Within r²SCAN+rVV10, SOCl2 on clean monoclinic HfO2(-111) (coverage 0.76 per nm², reacted: split into SOCl (on Hf and O) and Cl (on Hf), 1 S-Cl bond opened) (remark: not checked against measurements; other products may be lower) is found to have an E_ads for reactive adsorption from the gas phase (negative if exothermic) of -3.23 eV.
HfO2/GaN(0001) interface with a nearby oxygen vacancy (3.3 Å from the Ga-face GaN (0001) interface (interface 1) into the amorphous HfO2, bonded to 4 Hf, EF at the GaN VBM, O2-molecule reservoir) was studied in HISS (remark: one site in one model; not checked against measurements), where its E_f (q = +1) equals 3.56 eV and its E_f (q = -1) equals 11.24 eV.
The reaction Ge-S + HCl → Ge-Cl + H-S of one molecule with one Ge-S bond in a-GeS2 (search over bonds of this kind, lowest result) was studied in r²SCAN+rVV10 (remark: barely checked against measurements; a learned potential made the glass; probably about 0.2 eV too low, to judge by coupled cluster on molecules; the molecule may have easier ways to react; the attacked bond doesn't fully break), where its reaction barrier measured from the free molecule and the empty glass equals -0.12 eV.
A Zn atom (with a share of the trapped electrons; neighbours O at 1.90, 2.10 and 2.14 Å; nearest metal Zn at 2.44 Å; 2.01 Å from the defect) at an O vacancy (charge 0; the missing O was bonded to 1 In and 3 Zn; nearest metals Zn at 1.5 Å, Zn at 2.0 Å, Zn at 2.4 Å, In at 2.5 Å and Zn at 3.1 Å) in amorphous indium zinc oxide with an atomic In:Zn ratio of 1:5 was studied in r²SCAN ΔSCF (remark: not checked against measurements; a learned potential made the glass), where its EB(Zn 2p) − ⟨EB(Zn 2p, defect-free film)⟩ equals -0.03 eV.